DFT results

Compound & Symmetry & System & Theory & WF [eV] \\
\hline
Ti4PtZn & - & (101)-oriented film, about 9 Å thick & DFT-PBEsol & 3.3 \\
Hf2RuZn & P4/mmm & (110) surface, 9.1 Å film & DFT-PBEsol & 4.3 \\